Task: estimate the HISS result for the (11-20) face of CsLaTe2 (No. 160) (9.3 Å film).
Answer: ionization energy 4.93 eV

Q: What does PET-OMat-S (machine-learned potential) give for Cd_Ga^{0} in CuCd2GaS4 (No. 8) (32-atom cell, from the pure elements)?
A: The defect formation energy is 0.31 eV.

Task: estimate the MS-PBEl result for Zr2NiSi3 (No. 69).
Answer: density of states within about 0.4 eV of the Fermi level 0.268 states/eV per atom

Task: estimate the r2SCAN+SOC result for Ca3Cu7Ga2 (No. 12).
Answer: density of states within about 0.4 eV of the Fermi level 0.444 states/eV per atom

Q: What does HISS give for V_S^{0} (next to 6 Pb) in MgPb3S4 (No. 166) (32-atom cell)?
A: The calculated widest gap near the Fermi level is 0.779 eV and the calculated gap between filled and empty levels is 0.779 eV.

Q: What does SevenNet-l3i5 (machine-learned potential) give for V_As^{0} in K3Au3As2 (No. 166) (32-atom cell, from the pure elements)?
A: The defect formation energy is 1.50 eV.

Q: What does vdW-DF2 give for BaWFeP2 (No. 119)?
A: The energy of formation is -0.59 eV/atom.

Task: estimate the r2SCAN meta-GGA result for Ca6Cu6As3PSb2 (No. 174).
Answer: energy of formation -0.81 eV/atom

Q: What does DFT (PBEsol) give for Cu_La^{0} in LaCu2GaSn (No. 129) (30-atom cell, from the pure elements)?
A: The defect formation energy is 3.99 eV.

Q: What does HSE12 give for In_Ag^{0} (site 3 of 8) in AuAg8In3 (No. 156) (48-atom cell) (remark: doubtful)?
A: The density of states within about 0.4 eV of the Fermi level is 0.201 states/eV per atom.

Task: estimate the DFT-LDA result for In3TiSn2O6 (No. 12).
Answer: density of states within about 0.4 eV of the Fermi level 0.278 states/eV per atom and largest spin moment on one atom 0.538 μB

Q: What does HSE06 hybrid DFT give for La5SnTe4 (No. 87) (remark: doubtful: it includes the strain energy of another functional's geometry)?
A: The energy of formation is -1.69 eV/atom.

Task: estimate the DFT (PBEsol) result for Sn_Ge in Pt7AlGe2 (No. 139) (1 in 6).
Answer: substitution energy 0.35 eV

Q: What does DFT-LDA give for a 2D slab of Ga2Se5 (No. 12) (1 layer)?
A: The ionization energy is 5.50 eV.

Task: estimate the SevenNet-0 (machine-learned potential) result for Mg3Pt7 (No. 12).
Answer: bulk modulus 167 GPa

Q: What does DFT (PBEsol) give for W_Nb (12-fold site) in Nb5Se4 (No. 87) (1 in 15)?
A: The substitution energy is 1.16 eV.

Task: estimate the HSE06 hybrid DFT result for Y4PtCu3 (Pmm2).
Answer: energy of formation -0.56 eV/atom

Task: estimate the DFT-LDA result for Sb3AsTe3 (No. 12).
Answer: density of states within about 0.4 eV of the Fermi level 0.181 states/eV per atom

Task: estimate the r2SCAN+D3(BJ) result for V_Se^{0} (site 1 of 3) in TaW3S5Se3 (No. 1) (24-atom cell).
Answer: mean outward shift of the defect site's first shell of neighbours -0.059 Å and largest shift of a host atom 0.085 Å

Task: estimate the r2SCAN meta-GGA result for Sc_Li^{0} in LiScPdSn (No. 216) (32-atom cell, from the pure elements).
Answer: defect formation energy 1.57 eV

Task: estimate the LDA+U result for VW5N6 (No. 187).
Answer: density of states within about 0.4 eV of the Fermi level 0.494 states/eV per atom

Task: estimate the DFT (PBEsol) result for the (110) face of La2PtAs (No. 63) (8.1 Å film).
Answer: density of states within about 0.2 eV of the Fermi level 0.717 states/eV per atom

Experimentally, NbN (phase not stated) has a formation enthalpy of -56.2 kcal/mol, or -1.22 eV/atom (298 K).
Q: What does r2SCAN meta-GGA give for NbN (No. 109)?
A: The energy of formation is -1.35 eV/atom.

Q: What does HSE06 hybrid DFT give for the (101) surface of Ti3Mo2Al (P4/mmm) (12.1 Å film)?
A: The calculated band gap is 0.00 eV.

Q: What does HSE06 hybrid DFT give for the (0001) face of CoAl3 (No. 194) (15.0 Å film) (remark: doubtful: it includes the strain energy of another functional's geometry)?
A: The surface energy is 1.80 J/m2.

Q: What does HSE06 hybrid DFT give for Zr_V in VSi2 (No. 153) (1 in 9)?
A: The density of states within about 0.4 eV of the Fermi level is 0.288 states/eV per atom.

Task: estimate the HISS result for La4Al3GaO12 (No. 2).
Answer: calculated band gap 6.21 eV

Task: estimate the r2SCAN meta-GGA result for Sr2Ca3Zn2 (No. 12).
Answer: energy of formation -0.11 eV/atom

Task: estimate the DFT (PBEsol) result for the (11-20) face of Ti4AlGeN2 (No. 187) (4.5 Å film).
Answer: work function 3.49 eV

Q: What does MACE-MPA-0 (machine-learned potential) give for Sn_Al (next to 4 Sb) in In4Al3As2Sb5 (No. 8) (1 in 9)?
A: The substitution energy is 0.52 eV.

Task: estimate the r2SCAN meta-GGA result for the (100) face of RbNa2H3 (No. 71) (7.6 Å film).
Answer: electron affinity 0.73 eV

Task: estimate the HSE06 hybrid DFT result for the (11-20) surface of Y5N (R-3m) (3.5 Å film).
Answer: density of states within about 0.2 eV of the Fermi level 1.048 states/eV per atom